DFT results

a free-standing (110) film of 2 cation layers cut from tetragonal (P42/nmc) HfO2, indexed on a 3.6 × 3.6 × 5.2 Å cell, in-plane lattice relaxed, with areas as cut, bare, held to its symmetry by one-shot HSE06 on r²SCAN+rVV10 orbitals and geometries (remark: not checked against measurements; the film left that phase as it relaxed, and what it became depends on the search) => slab energy in excess of the bulk crystal divided by the total area of both surfaces 2.367 J m⁻², energy difference E − Em (m: bulk monoclinic P21/c phase) 2076.3 meV per cation
a free-standing (101) film of 8 cation layers cut from polar orthorhombic (Pca21) ZrO2, polar axis c, with 2 × (F⁻ added on the positive face and O replaced by F on the negative face) per 37 Å² cell by LDA on r²SCAN+rVV10 geometries (remark: not checked against measurements; includes the effect of the field from its faces' net charge) => surface excess energy per unit area, averaged over the top and bottom surfaces and referenced to the crystal and free HF and H2O at 0 K 0.685 J m⁻², energy with respect to the bulk monoclinic (P21/c) phase and isolated HF and H2O molecules at 0 K 238.2 meV per cation, reaction energy per pair of surface charges added to the bare film, consuming HF and releasing H2O (negative = favorable) -3.096 eV
a free-standing (100) film of 8 cation layers cut from tetragonal (P42/nmc) Hf0.5Zr0.5O2, indexed on a 3.6 × 3.6 × 5.2 Å cell, Hf and Zr in alternate planes, 1×2 cell, bare by r²SCAN+rVV10 (remark: not checked against measurements; the film left that phase as it relaxed, and what it became depends on the search) => slab energy in excess of the bulk crystal divided by the total area of both surfaces 1.605 J m⁻², energy difference E − Em (m: bulk monoclinic P21/c phase) 559.2 meV per cation, absolute difference in E_vac between the top and bottom surfaces 0.00 eV